Simulation summary

r2SCAN run on a-InGaZnO4 cooled at a rate of 3 × 10¹² K/s, O atom (bonded to 1 In, 2 Ga and 1 Zn; 2.91 Å from the defect) at an O vacancy (charge 0; the missing O was bonded to 2 In, 1 Ga and 1 Zn; nearest metals Ga at 1.5 Å, Zn at 1.8 Å, In at 2.0 Å, In at 2.5 Å and Zn at 3.3 Å) (remark: such values missed their lab check; a learned potential made the glass) finished: ¹⁷O QCC (C_Q) = 3.09 MHz, EFG tensor asymmetry = 0.30